Task: estimate the r2SCAN result for intermetallic La$_{2}$Mg$_{4}$RhCu in No. 38 (remark: metallic, and in good metals electrons carry most of the heat).
Answer: bulk modulus divided by modulus of rigidity 2.13, v$_{l}$ 4.15 km s⁻¹, transverse acoustic velocity 2.23 km s⁻¹, average sound velocity 2.49 km s⁻¹, Debye temp. 260 K and κ$_{min}$ 0.59 W/(m K)

Q: What does r2SCAN give for AsSc$_{4}$SeTe$_{2}$ in No. 10 (remark: metallic, and in good metals electrons carry most of the heat)?
A: The bulk modulus divided by modulus of rigidity is 1.62, the v$_{l}$ is 5.11 km s⁻¹, the transverse acoustic velocity is 2.98 km s⁻¹, the average sound velocity is 3.30 km s⁻¹, the Debye temp. is 346 K and the κ$_{min}$ is 0.76 W/(m K).

Task: estimate the r2SCAN result for BaSrAu$_{2}$P$_{2}$ (barium strontium gold phosphide) in No. 164 (remark: metallic, and in good metals electrons carry most of the heat).
Answer: bulk modulus divided by modulus of rigidity 1.69, v$_{l}$ 3.95 km s⁻¹, transverse acoustic velocity 2.27 km s⁻¹, average sound velocity 2.52 km s⁻¹, Debye temp. 259 K and κ$_{min}$ 0.56 W/(m K)

Q: What does r2SCAN give for intermetallic Ca$_{2}$Pd$_{5}$Bi in No. 107 (remark: metallic, and in good metals electrons carry most of the heat)?
A: The bulk modulus divided by modulus of rigidity is 4.51, the v$_{l}$ is 3.39 km s⁻¹, the transverse acoustic velocity is 1.40 km s⁻¹, the average sound velocity is 1.59 km s⁻¹, the Debye temp. is 177 K and the κ$_{min}$ is 0.49 W/(m K).